cubic TaN (Fm-3m, #225), randomly distributed substitutional Al on Ta sites, c = 12.0/100 per lattice site, or 24% relative to Ta sites only by GGA-PBEsol (remark: the perfect host distorts too) → shortest distance from Al to the nearest Al 2.82 Å, shortest distance from Al to the nearest Ta 2.94 Å, shortest distance from Al to the nearest N 1.90 Å, shortest distance from Ta to the nearest Ta 2.73 Å, shortest distance from Ta to the nearest N 2.08 Å, shortest distance from N to the nearest N 2.60 Å
one K atom on suspended single-layer 1H-WS2 with two vertically aligned S vacancies, one per face by HSE06+rVV10 on r2SCAN+rVV10 geometries (remark: the same calculation in r2SCAN+rVV10 missed its lab check) → binding energy (at its deepest site, against the free atom, positive if bound) 2.64 eV, energy relative to the free atom (at the transition state for passing through) 6.41 eV, energy relative to an adatom on the pristine sheet (at its deepest site) -1.24 eV, energy relative to an adatom on the pristine sheet (at the transition state for passing through) 7.81 eV